{"compound": "the Σ9 (111)/(-1-15)[1-10] asymmetric tilt grain boundary in diamond-cubic Si", "method": "DFT-HSE06", "remark": "from thin grains and few k-points, so it can be tenths of an eV off", "computed band gap [eV]": 1.38, "highest occupied level relative to the bulk valence band maximum [eV]": -0.10, "lowest empty level relative to the bulk conduction band minimum [eV]": 0.16}